Computed values

RuB2 [Pmmn] | r2SCAN, with independent particles | optical constant k of the film at 193 nm: 2.07 | film n at 193 nm: 2.04 | thickness for OD 3 at 193 nm: 51 nm